First-principles data

Task: estimate the PBE+D3(BJ) result for AgO$_{4}$I (#121) (-1% (001) biaxial strain).
Answer: strain component in the direction normal to (001) 1.307 %

Q: What does PBE give for HfGeSi$_{2}$O$_{8}$ (#119) (+0.8% (001) biaxial strain)?
A: The strain component in the direction normal to (001) is -0.566 %.

Task: estimate the PBEsol result for SrPbTi2O6 (I-42m) (+3% biaxial strain in the (001) plane).
Answer: strain component in the direction normal to (001) -2.022 %

Task: estimate the LDA result for NdZnSbO (#129) (+1.5% (001) biaxial strain).
Answer: strain component in the direction normal to (001) -1.727 %